{"compound": "AlGa₃P₄", "space_group": "P-43m", "system": "zinc incorporated on the gallium sublattice (Zn_Ga), alloy with an ordered atomic arrangement", "method": "DD-RSH-CAM", "nearest-neighbor Zn-P distance (charge state -1) [Å]": 2.38, "displacement of Zn from the lattice site in charge state -1 [Å]": 0.00}